Computed values

Q: What does RPBE//rev-vdW-DF2 give for the reaction 2 MoBr4(g) + 8/3 (CH3)2NNH2(g) → Mo2N(s) + 8/3 CH3NCH2(g) + 5/6 N2(g) + 8 HBr(g) (remark: this method missed its lab check, putting depositions too far uphill)?
A: The ΔE$_{rxn}$ (electronic) is 2.21 eV, the reaction free energy ΔG(T = 200 °C, p$_{i}$ = 1 bar for each gas) is -3.35 eV, the reaction free energy ΔG(T = 300 °C, p$_{i}$ = 1 bar for each gas) is -4.27 eV and the reaction free energy ΔG(T = 400 °C, p$_{i}$ = 1 bar for each gas) is -5.19 eV.

Q: What does DFT (PBEsol) give for tetragonal (P42/nmc) HfO2 with Mg on 3.12% of the cation sites and Mo on 3.12% of the cation sites (stress-free, one quasi-random Hf30MgMoO64 cell) (remark: the same calculation in r2SCAN+rVV10 missed its lab check; the tetragonal cell is distorted, and is tetragonal only on average; the cell is held, and may deform if free)?
A: The ε$_{r}$^S (static, mean) is 50.8, the lowest principal static κ at fixed strain is 20.1, the median principal value of the static relative permittivity tensor, constant strain is 58.5 and the maximum principal value of the clamped static dielectric tensor (constant strain) is 73.8.

Task: estimate the DFT (r2SCAN) result for an O atom (bonded to 3 Ga; 2.47 Å from the defect) at interstitial H (charge -1; as a hydroxyl; nearest metals Ga at 2.4 Å, Ga at 2.4 Å, Ga at 2.6 Å, Ga at 2.6 Å and Ga at 2.6 Å) in amorphous Ga2O3 (remark: such values missed their lab check; a learned potential made the glass; metals trap two of the electrons; includes a lasting rearrangement of the glass).
Answer: ¹⁷O C_Q 6.44 MHz and electric-field-gradient (EFG) asymmetry η 0.21

Q: What does r2SCAN molecular dynamics give for one impact of a neutral 50 eV Ar atom on bare W(110) (incident at 55° from the normal, on a line that passes 1.26 Å from W at the top and 1.01 Å from W at the top, slab at 0 K, at the moment of the greatest force on the projectile) (remark: one trajectory, not a mean)?
A: The projectile force F$_{proj}$ is 59.9 eV/Å, the distance from the impinging particle to its closest tungsten neighbor is 1.58 Å, the projectile depth d below the host's uppermost atom (d < 0 above it) is -1.30 Å and the projectile KE is 26.65 eV.

Task: estimate the hybrid DFT (HSE06) result for an interstitial hydrogen atom (H$_{\mathrm{i}}$) in GaP (overall spin moment 1 μB when the defect charge is 0, 0 μB when it is -1, metastable arrangement when it is -1) (remark: one charge is never the lowest (negative U); such energies were too low in their lab check).
Answer: E$_{em}$ for electron capture at q = 0 (vertical, if radiative) 0.37 eV, vertical photoionisation energy for electron release from charge state -1 0.91 eV, vertical emission energy for radiative hole capture at charge state -1 1.35 eV and vertical optical transition energy for hole ionization at q = 0 1.88 eV

Q: What does binary-encounter-Bethe (BEB) theory on Hartree-Fock orbitals with an ωB97M-V threshold give for gaseous SbClBr2 (name: dibromochloroantimony) (remark: this method missed its lab check)?
A: The total electron ionization (EI) cross-section maximum is 14.8 Å².

Task: estimate the DFT (r2SCAN) result for Fe interstitial in a-Al$_{2}$O$_{3}$ (ground-state site in each structural model, averaged over models) (remark: not checked against measurements; a learned potential made the glass).
Answer: transition level ε(3+/2+) measured from the VBM 0.72 eV, transition level ε(2+/+) measured from the VBM 3.02 eV, transition level ε(+/0) measured from the VBM 3.68 eV and transition level ε(0/-) measured from the VBM 3.74 eV

Task: estimate the HISS result for Sb on Hf's site in HfZrO4 (Pc) (net spin 0 μB at charge -3 and 1 μB at charge -4, in a metastable form at charge -4) (remark: one charge is never the lowest (negative U); the same atoms are lower as another defect; the host itself traps this carrier about as well; this method missed its lab check).
Answer: transition level ε(3-/4-) measured from the VBM 6.26 eV and transition level ε(3-/4-) measured down from the CBM 0.23 eV